{"compound": "tetragonal RuTa", "space_group": "P4/mmm", "system": "partner: MgO(001)", "method": "PBEsol", "W_ad on MgO(001) (DFT-PBEsol) [J/m^2]": 2.23, "ratio of work of adhesion to work of cohesion for the interface with MgO(001) (DFT-PBEsol)": 0.35}
{"compound": "monoclinic FeCr3As4", "space_group": "P2/m", "method": "r2SCAN", "max. atomic moment [μ_B]": 3.04, "magnetic polarization J [T]": 0.57, "magnitude of the spin polarisation P at the Fermi energy [%]": 28, "energy of the lowest non-ferromagnetic order relative to the ferromagnetic state [meV per magnetic atom]": -16}
{"compound": "cubic LaN(100) covered by palmierite-type Ba3V2O8(01-12)", "method": "r²SCAN+rVV10", "work of separation [J/m^2]": 0.597, "closest atomic contact across the interface [Å]": 2.56, "interfacial dipole energy [eV]": -0.833}
{"compound": "rhombohedral ordered CdTe0.25S0.75", "space_group": "R3m", "method": "r2SCAN", "compression modulus [GPa]": 53}